## Al$_{2}$GaInSe$_{6}$ (No. 8)
DFT-LDA results
remark: doubtful: it includes the strain energy of another functional's geometry
InAlSe$_{3}$–GaAlSe$_{3}$ mixing energy (Cmc21 endmembers as reference): 3.068 meV/atom